DFT results

[HISS] Si dangling bond (backed by two Ge and one Si) with added Br near the interface of HfO2/SiO2 on Si0.75Ge0.25(001) strained to Si, 0.6 Å into the Si0.75Ge0.25 from interface 4, the lower (001) face of Si0.75Ge0.25 against SiO2 (remark: one site in one model; the site was built around H, so may be tight; a lower structure may be missing; not checked against measurements): binding energy (positive if bound) relative to a free Br atom (charge 0 before and after) = 2.29 eV, binding energy (positive if bound) relative to a free Br atom (Fermi level at the VBM of Si0.75Ge0.25) = 2.29 eV, binding energy (positive if bound) relative to a free Br atom (Fermi level at mid-gap of Si0.75Ge0.25) = 2.29 eV, binding energy (positive if bound) relative to a free Br atom (Fermi level at the CBM of Si0.75Ge0.25) = 1.92 eV
[PBEsol] β-Si3N4(10-10) with NH2 and NH coverages of 4.5 and 4.5 nm⁻², band of the bend of NH bonded to two Si (mixed with the antisymmetric Si-N stretch of NH bonded to two Si; 6 modes per cell), 1.3 nm² cell (remark: not checked against measurements; rough, from few k-points): infrared intensity (per cell, summed over both in-plane directions) = 1300 km/mol
[r2SCAN] Ga2O3 in the amorphous phase, Ga atom (neighbours O at 1.93, 1.97 and 1.98 Å; nearest metal Ga at 2.84 Å; 1.6 Å from the defect) with the most spin in its sphere at an O vacancy (charge +1; the missing O was bonded to 3 Ga; nearest metals Ga at 1.6 Å, Ga at 2.8 Å, Ga at 2.9 Å, Ga at 3.2 Å and Ga at 3.3 Å) (remark: not checked against measurements; a learned potential made the glass; this method's Ga and In couplings were 30 to 70% too small in two measured radicals; the isotropic part lacks core polarization; this form is never the stable one in HSE06): isotropic ⁶⁹Ga hyperfine coupling = 5207 MHz, principal ⁶⁹Ga hyperfine value (smallest in size) = 5143 MHz, principal ⁶⁹Ga hyperfine value (middle in size) = 5145 MHz, principal ⁶⁹Ga hyperfine value (largest in size) = 5333 MHz
[r2SCAN+rVV10] porous methylated silica glass (SiCOH) containing two CH3 groups per three Si (modeled by Si27C18O45H54), reaction Si-O + H2 → Si-H + H-O of one molecule with one Si-O bond, at one 1.63 Å bond picked as typical, with the attacked Si bonded to 3 O and 1 C, and the leaving O to 2 Si at an angle of 133° to the bond (remark: barely checked against measurements; the glass is a bond-switching model; probably about 0.2 eV too low, to judge by coupled cluster on molecules): transition-state energy (relative to the free gas and the empty glass) = 2.68 eV, activation barrier (from the molecule's lowest state beside the bond) = 2.76 eV